SiH2Cl2 adsorbed on Ni/Si-terminated NiSi(111) precovered with 0.6 iPr-dad per nm², 1.54 nm² cell, iPr-dad: 1,4-diisopropyl-1,4-diazabutadiene
functional: rev-vdW-DF2
q_Bader(ads): -0.10 e
change in surface work function after adsorption: 0.32 eV
highest-frequency harmonic mode of the adsorbate: 2182 cm^-1